formula & space group & theory & ΔE$_f$ [eV atom⁻¹] & lab value \\
\hline
LiBa3Pu2O9 & Cm & r2SCAN & -2.96 & - \\
NaHgOsO$_4$ (sodium mercury osmium oxide) & Cmcm & r2SCAN+rVV10 & -1.03 & - \\
Ba$_3$Fe$_2$TiO$_9$ (barium iron titanium oxide) & P$\bar{3}$m1 & r2SCAN+U & -2.60 & - \\
CaLaAgTeSe$_2$ & Cmcm & r2SCAN+rVV10 & -1.60 & - \\
intermetallic Ni$_5$Rh$_6$Pt & Cmmm & r2SCAN & 0.02 & - \\
pyrite-type gold diantimonide & - & r2SCAN & -0.06 & formation enthalpy -19.5 kJ/mol (298 K) \\
intermetallic NiRh$_{14}$Al & P4/mmm & r2SCAN & -0.11 & - \\
SnVS$_3$ (tin vanadium sulfide) & Pnma & r2SCAN+rVV10 & -0.80 & - \\
ZrGa$_2$Ge (zirconium gallium germanide) & I4/mmm & r2SCAN & -0.41 & - \\
Rb$_3$NaMg$_2$Br$_8$ (rubidium sodium magnesium bromide) & P$\bar{3}$m1 & r2SCAN+rVV10 & -1.81 & - \\
RbYVCl$_6$ (rubidium yttrium vanadium chloride) & P$\bar{3}$1c & r2SCAN+U+rVV10 & -2.21 & - \\
C$_{30}$H$_{30}$N$_2$O$_{16}$Tm$_2$ & P$\bar{1}$ & r2SCAN+rVV10 & -0.67 & - \\